First-principles data

compound; symmetry; functional; excess of the least direct gap over the band gap by HSE06 with spin-orbit coupling [eV]; narrowing of HSE06's band gap by spin-orbit coupling [eV]
cristobalite-type germanium oxide; P4_12_12; HSE06 with spin-orbit coupling; 0.00; 0.00